First-principles data

Task: estimate the HSE06 result for Ir2PdPtO8 (iridium palladium platinum oxide) [Immm] (remark: doubtful: the cell and its end members may not have kept one structure).
Answer: alloy formation enthalpy from the Cmmm parent compounds IrPdO4 and IrPtO4 27.36 meV per atom